We ran r²SCAN ΔSCF on r²SCAN+rVV10 geometries on a C atom (bonded to 3 H and Al; C-Al 2.00 Å; one of 2 alike) of intact adsorbed AlMe3 on OH-terminated amorphous InGaZnO4 (6.9 OH nm⁻²) (coverage 0.86 × 10¹⁴ cm⁻²) (remark: its lab check passed, but had no case like this; one small patch, and a learned potential made the glass; the surface is metastable, as it has a lower form; at best metastable, as a reacted form is lower) and found that its C 1s core-level binding energy (CLBE, from the surface's pre-adsorption vacuum level, aligned to one measured peak) is 287.86 eV.
When the electron-induced loss of a singly charged bromine cation from gas-phase CHCl2Br leaving neutral CHCl2 and 2 free electrons is calculated with CCSD(T)//ωB97X-D3(BJ), the 0 K thermochemical limit for the reaction is 14.16 eV.
When hexagonal silicon carbide [#186] (4H, compression ∥ [10-10], uniaxial stress condition) is calculated with r2SCAN, the compressive Cauchy stress at a compressive strain of 19% is 77.1 GPa and the compressive Cauchy stress at a compressive strain of 20% is 72.7 GPa.
We ran r2SCAN on an interstitial magnesium atom in B-tantalum(V) oxide (remark: this charge state isn't settled) and found that its nearest-neighbour Mg–O distance, charge state +1 is 1.94 Å.
When the decomposition of surface-bound CC(O)O to surface-bound CCO and oxygen adatom on Cu(111) is calculated with rev-vdW-DF2 (remark: not checked against measurements), the energy change of the surface reaction, each species adsorbed on its own is -0.86 eV.
When atomic F adsorbed on Mo(110) precovered with 8.9 C per nm² (1.12 nm² cell) is calculated with optB88-vdW//rev-vdW-DF2 (remark: the same calculation in rev-vdW-DF2 missed its lab check on clean surfaces; the surface itself rearranges; the layer rearranges into a lower form than its reference; the layer has a lower arrangement that the search missed; may include a further rebuilding of the surface), the energy of adsorption (negative = exothermic) is -5.85 eV and the adsorption energy relative to that on the clean surface (positive = destabilized) is -0.68 eV.
When the gas-phase reaction SnH3(OiPr) → SnH3 + OiPr is calculated with a collision-limit estimate on ωB97M-V//PBE0-D3(BJ) (remark: not checked against measurements), the log₁₀ of the upper-bound high-pressure-limit rate coefficient in s⁻¹ at 200 °C is -17.5, the log₁₀ of the upper-bound high-pressure-limit rate coefficient in s⁻¹ at 300 °C is -11.2 and the log₁₀ of the upper-bound high-pressure-limit rate coefficient in s⁻¹ at 400 °C is -6.8.
We ran LAK on r²SCAN geometries on an O atom (bonded to 5 Zn; to 1 In and 3 Zn without the defect; 2.54 Å from the defect) at interstitial H (charge -1; as H on metal; nearest metals Zn at 1.7 Å, Zn at 1.9 Å, In at 2.5 Å, Zn at 2.6 Å and Zn at 2.7 Å) in a-InZnO (In:Zn = 1:5) (remark: such values missed their lab check; a learned potential made the glass; usually not the lowest form at this charge; the sign means little, as η is near 1) and found that its ¹⁷O quadrupole coupling C_Q (eQV_zz/h) is -1.09 MHz.
When a substitutional zinc atom complexed with an interstitial copper atom in diamond cubic silicon (charge 0, spin 1/2, about Cs symmetry, nucleus: Si with 4 Si at 2.36 to 2.37 Å, 2.36 Å from the atom with the most spin, mean of 2 alike) is calculated with HSE06, the N↑ − N↓ in the atom's Voronoi cell is 0.033 electrons, the atomic s spin population ρs (PAW sphere) is 0.001 electrons, the local p-channel spin population (PAW-sphere projection) is 0.011 electrons and the d-orbital spin population in the atom's PAW sphere is 0.003 electrons.
When the gas-phase reaction AsH2(iPr) → AsH3 + propene is calculated with ωB97M-V//PBE0-D3(BJ) (remark: not checked against measurements), the reaction enthalpy change, ΔH_rxn (298 K) is 87.5 kJ mol⁻¹, the reaction Gibbs energy, ΔrG, at T = 298 K and p = 1 bar is 43 kJ mol⁻¹, the reaction Gibbs energy, ΔrG, at T = 500 K and p = 1 bar is 12 kJ mol⁻¹ and the reaction Gibbs energy, ΔrG, at T = 700 K and p = 1 bar is -18 kJ mol⁻¹.
When a Ga atom (neighbours O at 1.82, 1.86 and 1.93 Å; nearest metal Ga at 2.78 Å; 1.76 Å from the defect) with the most spin in its sphere at an O vacancy (charge +1; the missing O was bonded to 2 Ga; nearest metals Ga at 1.8 Å, Ga at 1.9 Å, Ga at 2.6 Å, Ga at 3.6 Å and Ga at 3.6 Å) in non-crystalline Ga2O3 is calculated with HSE06 on r²SCAN geometries (remark: not checked against measurements; a learned potential made the glass; the structure isn't a minimum in HSE06; this method's Ga and In couplings were 30 to 70% too small in two measured radicals; the isotropic part lacks core polarization; this form is never the stable one in HSE06), the isotropic component of the ⁶⁹Ga hyperfine coupling tensor is 2072 MHz, the principal value of A(⁶⁹Ga) with the smallest magnitude is 1993 MHz, the intermediate-magnitude ⁶⁹Ga A-tensor principal component is 1994 MHz and the principal ⁶⁹Ga HFCC (largest in magnitude) is 2230 MHz.
When the elementary step Ti(NH3)Cl* → Ti(NH3)* + Cl* at the N/Ti-terminated (100) surface of TiN is calculated with harmonic transition-state theory on optB88-vdW//rev-vdW-DF2 (remark: the same calculation in rev-vdW-DF2 missed its lab check on barriers), the log10(k1/s⁻¹), forward step, T = 200 °C is 1.3, the log10(k1/s⁻¹), forward step, T = 300 °C is 3.5 and the log10(k1/s⁻¹), forward step, T = 400 °C is 5.1.
When gaseous BMeBr2 (name: dibromo(methyl)borane) is calculated with ωB97M-V//ωB97X-D3(BJ), the proportion of Br 4p character in the vertically ionised molecular orbital is 99 % and the √⟨r²⟩ of the orbital emptied upon vertical ionization is 2.1 Å.
We ran r2SCAN on a freestanding 1.05-nm-thick (110)-oriented thin film of cubic rhodium aluminide [#221] (5 layers of atoms, upper face decorated with ordered fluorine adatoms (8 nm⁻²), J ∥ [1-10], T = 300 K) (remark: not checked against measurements) and found that its G_ball/W is 5.09 G₀/nm, its ballistic conductance per unit area is 0.375 ×10¹⁵ S/m², its specific ballistic conductance (G/A) divided by its bulk value is 0.911, its σ/σ_bulk (same constant τ) is 0.600 and its ballistic conductance normalized to the clean-film value in the same crystallographic direction is 0.968.
We ran HSE06 on r²SCAN geometries on an ordered alloy with C on 1 of 8 Ga sites in GaAs [F-43m] (neutral Ga7CAs8 cell of symmetry F-43m, in shear on (111) along [11-2], other stresses relaxed) (remark: not checked against measurements; a rough estimate, from a coarse k-mesh; earlier instabilities weren't tested) and found that its ideal shear strength τ_max (estimated at the strain where the r2SCAN stress peaks) is 5.49 GPa.
We ran PBEsol + Boltzmann transport with a constant mean free path on tetragonal RhHg2 [#123] (cell and coordinates from the r²SCAN meta-GGA) (remark: the same calculation in r2SCAN missed its lab check; a component's sign depends on the scattering that is assumed) and found that its 295 K ordinary Hall coeff. (low field, B along a, − for electrons, + for holes) is -2.48 ×10⁻¹⁰ m³/C, its low-field ordinary Hall coefficient RH at 295 K for B ∥ c is 0.473 ×10⁻¹⁰ m³/C and its direction-averaged initial slope dρ_H/dB of the ordinary Hall resistivity at 295 K (negative if electron-like) is -1.49 ×10⁻¹⁰ m³/C.